First-principles data

[r²SCAN+rVV10] MoCl5 on α-cristobalite SiO2 (101) with 4.9 CH3 groups bonded to Si per square nanometre, intact molecule, surface coverage 0.61 nm^-2 (remark: at best metastable, as a reacted form is lower in r2SCAN+rVV10): smallest interatomic distance between non-bonded adsorbate Cl and surface H atoms = 2.79 Å, largest Δr(Mo–Cl) upon adsorption = 0.072 Å